compound; functional; remark; defect segregation energy with respect to bulk RhAl (negative = bound) [eV]
diffusion of the Rh self-interstitial along the Σ3 (112)[1-10] symmetric tilt grain boundary in CsCl-type RhAl; r²SCAN; not checked against measurements; -2.41